Simulation summary

With r2SCAN+U, we obtain for Ca4CrV3O12 (P-1) a shear modulus μ of 106 GPa and an E of 268 GPa.

With r2SCAN+rVV10, we obtain for orthorhombic magnesium indium tin phosphide (MgIn3SnP5) (C222_1, no. 20) a shear modulus μ of 32 GPa and an E of 83 GPa.

Calculations on LuAlO3 (Pnma) with DFT (r2SCAN) yield a shear modulus μ of 128 GPa and an E of 323 GPa.

With DFT (r2SCAN), we obtain for orthorhombic intermetallic Mn3Bi (Cmcm, no. 63) a shear modulus μ of 31 GPa and an E of 80 GPa.

Calculations on monoclinic hafnium tin oxide (HfSnO4) (C2/c, no. 15) with DFT (r2SCAN) yield a shear modulus μ of 90 GPa and an E of 237 GPa.

With r2SCAN+rVV10, we obtain for trigonal lutetium scandium telluride (LuScTe2) (P-3m1, no. 164) a shear modulus μ of 36 GPa and an E of 91 GPa.

Calculations on orthorhombic KHgSbTe3 (Pmn2_1, no. 31) with DFT (r2SCAN) yield a shear modulus μ of 5 GPa and an E of 14 GPa.

With r2SCAN+rVV10, we obtain for orthorhombic As2Te3 (arsenic(III) telluride) (Pnn2, no. 34) a shear modulus μ of 13 GPa and an E of 32 GPa.